Calculated properties

DFT (r2SCAN) run on KBaW2O3N3 (Cmc21) finished: calculated E_gap = 1.31 eV
hybrid DFT (HSE06) run on Sr2LuNbO6 (I4/m, No. 87) finished: calculated E_gap = 4.89 eV
DFT (r2SCAN) run on Cs3LaF6 (C2/m, No. 12) finished: calculated E_gap = 6.55 eV
DFT (r2SCAN) run on Rh3B2 (P63/mmc, No. 194) finished: calculated E_gap = 0.00 eV
hybrid DFT (HSE06) run on Ir3Se5I (Cm) finished: calculated E_gap = 0.67 eV
r2SCAN+U run on Mo2O3 (R-3c) finished: calculated E_gap = 3.40 eV
hybrid DFT (HSE06) run on Cs2Hg3Te4 (Ibam, No. 72) finished: calculated E_gap = 2.00 eV
hybrid DFT (HSE06) run on Li3AlO3 (P-31m, No. 162) finished: calculated E_gap = 6.35 eV
DD-r2SCANH with spin-orbit coupling run on ZnTe (F-43m) finished: calculated E_gap = 2.29 eV; vs experiment: band gap 2.26 eV (bulk)
hybrid DFT (HSE06) run on sulvanite-type Cu3TaTe4 finished: calculated E_gap = 1.72 eV
r2SCAN+rVV10 run on Rb2Y2SnSe5 (P21/m, No. 11) finished: calculated E_gap = 1.37 eV
hybrid DFT (HSE06) run on ZnCoSe2 (R3m, No. 160) finished: calculated E_gap = 2.32 eV
hybrid DFT (HSE06) run on CaZrSe2 (P63/mmc, No. 194) finished: calculated E_gap = 0.35 eV
DFT (r2SCAN) run on Y13Ni2Ga4 (Immm, No. 71), non-spin-polarized finished: calculated E_gap = 0.00 eV
r2SCAN+rVV10 run on Co9Se8 (Fm-3m) finished: calculated E_gap = 0.00 eV
r2SCAN+rVV10 run on (NO2)BiF6 (Cmmm) finished: calculated E_gap = 3.56 eV